Formula; Symmetry; System; Method; Result
IrAgGe2; Pmn21; (100) surface, 7.4 Å film; DFT-PBEsol; "mean nearest-neighbor separation 2.455 angstrom; height difference between the highest and lowest nuclei in the film 6.499 angstrom; separation of the closest pair of atoms 2.368 angstrom"
tetragonal MgIr4; I4/m, tetragonal; (110) facet, 8.6 Å slab; DFT-r2SCAN; "mean nearest-neighbor separation 2.570 angstrom; height difference between the highest and lowest nuclei in the film 7.313 angstrom; separation of the closest pair of atoms 2.554 angstrom"
orthorhombic RbLi2F3; Immm, orthorhombic; (100) facet, 7.7 Å slab; DFT-HSE06; "mean nearest-neighbor separation 2.017 angstrom; height difference between the highest and lowest nuclei in the film 5.986 angstrom; separation of the closest pair of atoms 1.796 angstrom"
orthorhombic NiPS; Pca2_1, orthorhombic; (100) facet, 10.9 Å slab; DFT-r2SCAN; "mean nearest-neighbor separation 2.176 angstrom; height difference between the highest and lowest nuclei in the film 9.606 angstrom; separation of the closest pair of atoms 2.121 angstrom"
tetragonal TiVMoCo; P4mm, tetragonal; (110) facet, 6.4 Å slab; DFT-r2SCAN; "mean nearest-neighbor separation 2.476 angstrom; height difference between the highest and lowest nuclei in the film 4.348 angstrom; separation of the closest pair of atoms 2.351 angstrom"
orthorhombic Ba3Pb5; Cmcm, orthorhombic; (110) facet, 14.0 Å slab; DFT-r2SCAN; "mean nearest-neighbor separation 3.307 angstrom; height difference between the highest and lowest nuclei in the film 13.90 angstrom; separation of the closest pair of atoms 3.075 angstrom"
pilsenite (Bi4Te3); -; (11-20) facet, 9.0 Å slab; DFT-PBEsol; "mean nearest-neighbor separation 2.961 angstrom; height difference between the highest and lowest nuclei in the film 6.466 angstrom; separation of the closest pair of atoms 2.868 angstrom"
orthorhombic ScPdCu; Cmcm, orthorhombic; (100) facet, 4.2 Å slab; DFT-r2SCAN; "mean nearest-neighbor separation 2.602 angstrom; height difference between the highest and lowest nuclei in the film 2.358 angstrom; separation of the closest pair of atoms 2.556 angstrom"
hexagonal ZnIn2S4; P6_3mc, hexagonal; 2D sheet, 2-layer-thick film; rev-vdW-DF2; "mean nearest-neighbor separation 2.444 angstrom; thickness d from the bottommost to the topmost atom 22.06 angstrom; average layer spacing d_avg 12.53 angstrom"
monoclinic Au2GaTe3; Cc, monoclinic; (010) facet, 13.1 Å slab; DFT-r2SCAN; "mean nearest-neighbor separation 2.633 angstrom; height difference between the highest and lowest nuclei in the film 11.59 angstrom; separation of the closest pair of atoms 2.566 angstrom"
VMo4GeSi2; I4/mcm; (101) surface, 10.8 Å film; DFT-r2SCAN; "mean nearest-neighbor separation 2.526 angstrom; height difference between the highest and lowest nuclei in the film 9.524 angstrom; separation of the closest pair of atoms 2.391 angstrom"
NiCu4; -; (110)-cut slab, slab thickness ca. 8 Å, Miller indices {210} in the underlying cubic lattice, Ru substitution at the outermost Cu positions; DFT-PBEsol; "mean nearest-neighbor separation 2.448 angstrom; thickness d from the bottommost to the topmost atom 7.037 angstrom; nearest-neighbor distance between a substituted site and the rest of the film 2.420 angstrom"
bct Sn; I4/mmm, tetragonal; (001) facet, 16.9 Å slab; DFT-PBEsol; "mean nearest-neighbor separation 3.161 angstrom; height difference between the highest and lowest nuclei in the film 14.85 angstrom; separation of the closest pair of atoms 3.097 angstrom"
ZrCo2P2; I4/mmm; (100) surface, 7.3 Å film; DFT-PBEsol; "mean nearest-neighbor separation 2.239 angstrom; height difference between the highest and lowest nuclei in the film 5.828 angstrom; separation of the closest pair of atoms 2.112 angstrom"
LaNiGe2; Pnma; (001) surface, 15.7 Å film; DFT-r2SCAN; "mean nearest-neighbor separation 2.539 angstrom; height difference between the highest and lowest nuclei in the film 14.26 angstrom; separation of the closest pair of atoms 2.257 angstrom"
Sc2AsSb; R-3m; (11-20) surface, 3.9 Å film; DFT-r2SCAN; "mean nearest-neighbor separation 2.644 angstrom; height difference between the highest and lowest nuclei in the film 2.758 angstrom; separation of the closest pair of atoms 2.584 angstrom"
monoclinic PtPd2Ag6; C2/m, monoclinic; (100) facet, 8.4 Å slab; DFT-r2SCAN; "mean nearest-neighbor separation 2.772 angstrom; height difference between the highest and lowest nuclei in the film 7.037 angstrom; separation of the closest pair of atoms 2.695 angstrom"
orthorhombic GdInO3; Pnma, orthorhombic; (100) facet, 8.8 Å slab; DFT-PBEsol; "mean nearest-neighbor separation 2.133 angstrom; height difference between the highest and lowest nuclei in the film 7.470 angstrom; separation of the closest pair of atoms 2.079 angstrom"
rhombohedral MgSc2Au4In; R-3m, rhombohedral; (11-20) facet, 4.7 Å slab; DFT-r2SCAN; "mean nearest-neighbor separation 2.781 angstrom; height difference between the highest and lowest nuclei in the film 2.787 angstrom; separation of the closest pair of atoms 2.713 angstrom"
trigonal BaCoO2; P3_121, trigonal; (10-10) facet, 16.4 Å slab; DFT-HSE06; "mean nearest-neighbor separation 2.082 angstrom; height difference between the highest and lowest nuclei in the film 16.19 angstrom; separation of the closest pair of atoms 1.779 angstrom"
hexagonal Mg4Pd2GaAl; P-6m2, hexagonal; (11-20) facet, 8.8 Å slab; DFT-r2SCAN; "mean nearest-neighbor separation 2.646 angstrom; height difference between the highest and lowest nuclei in the film 6.944 angstrom; separation of the closest pair of atoms 2.414 angstrom"
hexagonal Ag3Al; P-6m2, hexagonal; (11-20) facet, 8.7 Å slab; DFT-r2SCAN; "mean nearest-neighbor separation 2.720 angstrom; height difference between the highest and lowest nuclei in the film 7.112 angstrom; separation of the closest pair of atoms 2.648 angstrom"
tetragonal Sc2InAlN4; P4/mmm, tetragonal; (110) facet, 8.9 Å slab; DFT-HSE06; "mean nearest-neighbor separation 2.096 angstrom; height difference between the highest and lowest nuclei in the film 6.926 angstrom; separation of the closest pair of atoms 1.971 angstrom"
cubic RhGaSb; F-43m, cubic; (110) facet, 4.3 Å slab; DFT-r2SCAN; "mean nearest-neighbor separation 2.458 angstrom; height difference between the highest and lowest nuclei in the film 2.830 angstrom; separation of the closest pair of atoms 2.358 angstrom"
tetragonal BaIn4Ge2; P4_2/mnm, tetragonal; (001) facet, 11.2 Å slab; DFT-r2SCAN; "mean nearest-neighbor separation 2.965 angstrom; height difference between the highest and lowest nuclei in the film 9.345 angstrom; separation of the closest pair of atoms 2.834 angstrom"
tetragonal SrIr2SnSb; P4/nmm, tetragonal; (100) facet, 6.6 Å slab; DFT-r2SCAN; "mean nearest-neighbor separation 2.732 angstrom; height difference between the highest and lowest nuclei in the film 4.743 angstrom; separation of the closest pair of atoms 2.525 angstrom"
D019 WIr3; -; (0001) facet, 6.6 Å slab; DFT-r2SCAN; "mean nearest-neighbor separation 2.649 angstrom; height difference between the highest and lowest nuclei in the film 4.314 angstrom; separation of the closest pair of atoms 2.647 angstrom"
tetragonal Fe5Ir; P4/mmm, tetragonal; (101) facet, 8.0 Å slab; DFT-r2SCAN; "mean nearest-neighbor separation 2.468 angstrom; height difference between the highest and lowest nuclei in the film 7.191 angstrom; separation of the closest pair of atoms 2.388 angstrom"
monoclinic Mo2SSeTe2; C2/m, monoclinic; 2D sheet, 1 monolayer; HSE06+D3; "mean nearest-neighbor separation 2.515 angstrom; thickness d from the bottommost to the topmost atom 3.507 angstrom; a-axis lattice constant 3.344 angstrom; b lattice parameter 5.790 angstrom"
C40 NbSi2; P6422; (11-20) surface, 8.7 Å film; DFT-r2SCAN; "mean nearest-neighbor separation 2.545 angstrom; height difference between the highest and lowest nuclei in the film 7.141 angstrom; separation of the closest pair of atoms 2.500 angstrom"
orthorhombic MnNi5; Cmmm, orthorhombic; (010) facet, 10.5 Å slab; DFT-PBEsol; "mean nearest-neighbor separation 2.424 angstrom; height difference between the highest and lowest nuclei in the film 8.591 angstrom; separation of the closest pair of atoms 2.404 angstrom"
GdVO4; -; (100)-cut slab, approx. thickness 7 Å, Se instead of the outermost O; DFT-PBEsol; "mean nearest-neighbor separation 1.898 angstrom; thickness d from the bottommost to the topmost atom 7.550 angstrom; nearest-neighbor distance between a substituted site and the rest of the film 2.228 angstrom"